Calculated properties

At the HSE06+D3 level, CBrN (R3m) shows a density of 2.452 g/cc, a mean nearest-neighbour (NN) spacing of 1.364 Å, a cell parameter a of 6.594 Å, a length of lattice vector c of 5.714 Å and an average first-shell bond length around the Br site of 1.779 Å. Experiment gives CBrN (Pmmn) a density of 2.005 g/cm³.
According to GGA-PBEsol, Sn₃SeTe₂ (P3̄m1) (P3m1-ordered, unlike-pair fraction 17%) has a density of 6.539 g/cc, a mean nearest-neighbour (NN) spacing of 3.069 Å, a cell parameter a of 4.354 Å and a length of lattice vector c of 21.35 Å.
At the r²SCAN level, ZnNiPd₆ (P4/mmm) shows a density of 11.05 g/cc, a mean nearest-neighbour (NN) spacing of 2.709 Å, a cell parameter a of 3.863 Å, a length of lattice vector c of 7.681 Å and an average nearest-neighbor distance at the 12-coordinate Ni site of 2.711 Å.
At the r²SCAN level, Sr₂V₂O₇ (Cmcm) shows a density of 4.925 g/cc, a mean nearest-neighbour (NN) spacing of 1.929 Å, a cell parameter a of 3.788 Å, a lattice parameter b of 25.14 Å, a length of lattice vector c of 5.511 Å and an average nearest-neighbor distance at the 6-coordinate V site of 1.908 Å.